## La2Co3AgSi4 (lanthanum cobalt silver silicide) (C222, No. 21)
r²SCAN results
remark: doubtful: the cell and its end members may not have kept one structure
energy of mixing from LaAg2Si2 and LaCo2Si2 in the I4/mmm structure: 42.48 meV/atom